Computed values

r²SCAN run on metallic silver (Ag) (space group Fm-3m), vacancy-mediated Be diffusion, on Ag's site, paired with a vacancy of Ag (remark: this method missed its lab check on differences between solutes) finished: Ea for diffusion, equilibrium cv = 1.12 eV, activation energy of diffusion at a fixed vacancy concentration = 0.28 eV